Computed values

When cubic Tl$_2$TeCl$_6$ [Fm-3m, no. 225] (uniaxial [001] strain of +2%, laterally clamped) is calculated with PBEsol, the calculated direct band gap is 2.485 eV.